{"compound": "fluorinated α-Al₂O₃(1-102) with 8.2 terminal and 8.2 bridging F per nm²", "system": "Hf atom (in Cl3Hf; bonded to 3 Cl, and to 2 F of the surface) of reacted HfCl4 (split into Cl3Hf (on F) and Cl (on Al)), coverage 0.82 per nm²", "method": "r2SCAN on r2SCAN+rVV10 geometries", "remark": "the surface is metastable, as it has a lower form; other products may be lower", "Bader charge on Hf in the ground state [e]": 2.44, "final-state Bader charge of Hf, including the core-hole charge [e]": 2.50, "Bader electrons gained by the adsorbate upon core-hole creation (overestimates the charge transfer)": 0.15}
{"compound": "OH-terminated amorphous HfO₂ (6.7 OH nm⁻²)", "system": "surface Hf atom (bonded to 7 O and H; 3.7 Å below the adsorbate-free surface's top heavy atom) beside intact adsorbed AlHMe2, coverage 0.84 per nm²", "method": "r2SCAN on r2SCAN+rVV10 geometries", "remark": "one small patch, and a learned potential made the glass", "Bader charge on Hf in the ground state [e]": 2.61, "final-state Bader charge of Hf, including the core-hole charge [e]": 2.71}
{"compound": "β-Ga2O3", "space_group": "C2/m", "system": "Al on Ga's site next to Hf on Ga's site, charge +1, on the Ga site with 6 O at 1.94 to 2.07 Å, atom: Hf with 6 O at 2.01 to 2.16 Å, part of the defect", "method": "r2SCAN", "ground-state Bader charge of Hf [e]": 2.65}
{"compound": "RuAl", "space_group": "Pm-3m", "system": "Hf migration by the vacancy mechanism, on Al's site, paired with a vacancy of Al", "method": "r2SCAN", "remark": "a structure wasn't relaxed in its final electronic state; in the lowest pair an atom of Ru has filled the Al vacancy and left its own site empty", "Bader charge of Hf in the lowest-energy configuration [e]": 1.58, "local magnetic moment on Hf in the most stable configuration [μ_B]": 0, "relaxation volume in the lowest-energy state [Å^3]": 6.1, "closest Hf-Ru contact in the lowest-energy structure [angstrom]": 2.63, "closest Hf-Al contact in the lowest-energy structure [angstrom]": 2.97}
{"compound": "RuSi", "space_group": "Pm-3m, cubic", "system": "vacancy-assisted hafnium migration, on Si's site, paired with a vacancy of Si", "method": "r2SCAN", "Bader charge of Hf in the lowest-energy configuration [e]": 1.65, "local magnetic moment on Hf in the most stable configuration [μ_B]": 0, "relaxation volume in the lowest-energy state [Å^3]": 2.1, "closest Hf-Ru contact in the lowest-energy structure [angstrom]": 2.58, "closest Hf-Si contact in the lowest-energy structure [angstrom]": 2.91}
{"compound": "a-HfO₂/a-SiO₂ between TiN(001) electrodes with 1.7 extra O atoms per nm²", "system": "Hf atom (bonded to 1 H at 1.86 Å and 6 O at 2.06 to 2.56 Å; bonded to the added H; 4.8 Å into the amorphous HfO2 from the electrode's outer plane) at interstitial H (4.0 Å into the amorphous HfO2 from the electrode's outer plane) in a stack", "method": "r2SCAN", "remark": "one small model of the interface; the stack has a lower, rebuilt form; includes a wider rearrangement of the stack", "Bader charge on Hf in the ground state [e]": 2.64}
{"compound": "RuTi", "space_group": "Pm-3m, cubic", "system": "vacancy-assisted hafnium migration, on Ti's site, paired with a vacancy of Ti", "method": "r2SCAN", "Bader charge of Hf in the lowest-energy configuration [e]": 1.52, "local magnetic moment on Hf in the most stable configuration [μ_B]": 0, "relaxation volume in the lowest-energy state [Å^3]": -1.1, "closest Hf-Ru contact in the lowest-energy structure [angstrom]": 2.66, "closest Hf-Ti contact in the lowest-energy structure [angstrom]": 3.09}
{"compound": "OH-terminated α-cristobalite SiO₂(101) bearing 4.9 single Si–OH groups per square nanometer", "system": "Hf atom (in C8H20HfN2; bonded to 2 N, and to 2 O of the surface) of the adsorbed product of the step O-Hf(NEt2)3* + H → O-Hf(NEt2)2* + HNEt2 (earlier: Hf(NEt2)4 binds at O-H and loses NEt2 as HNEt2), coverage 0.61 per nm²", "method": "r2SCAN on r2SCAN+rVV10 geometries", "remark": "the product may have lower forms", "Bader charge on Hf in the ground state [e]": 1.91, "final-state Bader charge of Hf, including the core-hole charge [e]": 2.02, "Hf atomic spin moment (ground state) [μ_B]": 0.76, "local spin moment ms(Hf) with the core hole present [μ_B]": 1.18, "Bader electrons gained by the adsorbate upon core-hole creation (overestimates the charge transfer)": 0.28}
{"compound": "orthorhombic Hf₀.₅Zr₀.₅O₂ sandwiched between W(001) electrodes with 6.0 additional O atoms/nm²", "system": "Hf atom (bonded to 6 O at 2.01 to 2.20 Å and 1 H at 2.30 Å; bonded to the added H; 3.0 Å into the orthorhombic Hf0.5Zr0.5O2 from the electrode's outer plane that the polarization points away from) at interstitial H (0.9 Å outside the electrode's outer plane that the polarization points away from) in a stack", "method": "r2SCAN", "remark": "one small model of the interface; the stack has a lower, rebuilt form", "Bader charge on Hf in the ground state [e]": 2.68, "electron gain on the core-hole atom in bands within about 1 eV of the Fermi level": 0.25}
{"compound": "uncovered (110) face of tungsten", "system": "Hf atom (bonded to 4 N) of intact adsorbed Hf(NEtMe)4, coverage 0.67 per nm²", "method": "r2SCAN on r2SCAN+rVV10 geometries", "Bader charge on Hf in the ground state [e]": 2.15, "final-state Bader charge of Hf, including the core-hole charge [e]": 1.86, "Bader electrons gained by the adsorbate upon core-hole creation (overestimates the charge transfer)": 1.05}
{"compound": "Ti₃SiC₂", "space_group": "P6₃/mmc, hexagonal", "system": "hafnium incorporated on the titanium sublattice (Hf_Ti), the lowest of the inequivalent sites", "method": "r2SCAN", "Hf Bader charge [e]": 1.74, "magnetic moment on the Hf atom [μ_B]": 0, "relaxation volume [Å^3]": 5.2, "d_min(Hf-C) [angstrom]": 2.19, "d_min(Hf-Si) [angstrom]": 2.74}
{"compound": "Pd₂Si", "space_group": "P-62m, hexagonal", "system": "hafnium incorporated on the palladium sublattice (Hf_Pd), the lowest of the inequivalent sites", "method": "r2SCAN", "Hf Bader charge [e]": 1.80, "magnetic moment on the Hf atom [μ_B]": 0, "relaxation volume [Å^3]": 6.5, "d_min(Hf-Pd) [angstrom]": 2.78, "d_min(Hf-Si) [angstrom]": 2.81}
{"compound": "TaC", "space_group": "Fm-3m, cubic", "system": "hafnium incorporated on the tantalum sublattice (Hf_Ta)", "method": "r2SCAN", "Hf Bader charge [e]": 2.03, "magnetic moment on the Hf atom [μ_B]": 0, "relaxation volume [Å^3]": 2.3, "d_min(Hf-C) [angstrom]": 2.26}
{"compound": "Au", "space_group": "Fm-3m, cubic", "system": "vacancy-assisted hafnium migration, on Au's site, paired with a vacancy of Au", "method": "r2SCAN", "Bader charge of Hf in the lowest-energy configuration [e]": 2.00, "local magnetic moment on Hf in the most stable configuration [μ_B]": 0, "relaxation volume in the lowest-energy state [Å^3]": -4.0, "closest Hf-Au contact in the lowest-energy structure [angstrom]": 2.88}
{"compound": "a-Si₂N₂O whose surface holds 1.7 NH₂, 3.4 OH and 3.4 NH per nm²", "system": "Hf atom (bonded to 4 N, and to O of the surface) of intact adsorbed Hf(NMe2)4, coverage 0.85 per nm²", "method": "r2SCAN on r2SCAN+rVV10 geometries", "remark": "one small patch, and a learned potential made the glass; the surface is metastable, as it has a lower form", "Bader charge on Hf in the ground state [e]": 2.35, "final-state Bader charge of Hf, including the core-hole charge [e]": 2.35, "Bader electrons gained by the adsorbate upon core-hole creation (overestimates the charge transfer)": 0.12}